First-principles data

crystal	symmetry	case	functional	result
Sr2GaPaO6	P21/c	-	r²SCAN	calculated minimum vertical gap between the valence and conduction bands 3.62 eV
YFeCo₂	R-3m, no. 166	-	GGA-PBE	calculated band gap Eg 0.00 eV
Ag₂ScAlO₄	C2/c, no. 15	-	GGA-PBE	density 5.76 g cm⁻³; cohesive energy (E_coh) 5.22 eV per atom
Y₂Rh₂Sn	P4/mbm, no. 127	-	GGA-PBE	total magnetic moment per atom 0.00 μB per atom
Rb₃Au₈Sn₆	C2/m, no. 12	-	r²SCAN	mean atomic volume 27.9 Å³ per atom
AgAuSe₃	C2/c, no. 15	-	r²SCAN+rVV10	first-step gravimetric O₂ capacity 5.9 %
AgGaI4	P21/c	-	r²SCAN+rVV10	E_form -0.47 eV per atom
CsCl-type nickel beryllide	-	no spin	r²SCAN	E_form -0.46 eV per atom
KAlH₄P₄O₁₄	P-1, no. 2	-	r²SCAN+rVV10	E_form -2.23 eV per atom
Na₂MnCl₄	Pbam, no. 55	-	r²SCAN+rVV10	E_form -1.94 eV per atom
La3TiBi5	P63/mcm	-	r²SCAN	E_form -0.94 eV per atom
Tl₂Pt₃O₄	I4/mmm, no. 139	-	rev-vdW-DF2	calculated band gap Eg 0.00 eV
Ca5SnBr6	C2/m	-	DD-r²SCANH with spin-orbit coupling	offset of the lowest direct gap above the band gap computed with DD-r²SCANH 0.00 eV
CaAl₂S₄ (calcium thioaluminate)	I-4, no. 82	-	r²SCAN+rVV10	density 2.34 g cm⁻³; cohesive energy (E_coh) 4.73 eV per atom
NSe2Cl3	P21/c	-	r²SCAN+D4	density 3.04 g cm⁻³; energy above the convex hull of competing phases 263 meV per atom
CaGeN₂	R-3m, no. 166	-	GGA-PBE	E_form -0.32 eV per atom
MgAuGa	P-62m, no. 189	-	derived from the RPA on formation and cohesion (on PBEsol's orbitals)	RPA formation energy per Mg atom -1.31 eV
RbCrCl₃	Pm-3m, no. 221	-	r²SCAN+rVV10	maximum magnetic moment on an individual atom 3.52 μB; saturation magnetization 0.39 T; magnitude of the spin polarisation of the Fermi-level density of states 100 %; energy change from FM to the most stable non-FM ordering 60.8 meV per magnetic atom
LaAuO₂(SeO₄)	P2/c, no. 13	-	HSE	calculated minimum vertical gap between the valence and conduction bands 3.62 eV
WReO4	P21	-	r²SCAN	E_form -1.85 eV per atom
SrMgCu₂P₂	P6₃/mmc, no. 194	-	HSE	total magnetic moment per atom 0.00 μB per atom
MgPt₂Bi₂	I4/mmm, no. 139	-	r²SCAN	calculated band gap Eg 0.00 eV
1T-manganese dioxide	-	transition: Curie	r²SCAN+U fit to orders, Monte Carlo	TC (energy-mapping method) 71 K
Ba₂PtH₄	I4/mmm, no. 139	-	r²SCAN	total magnetic moment per atom 0.00 μB per atom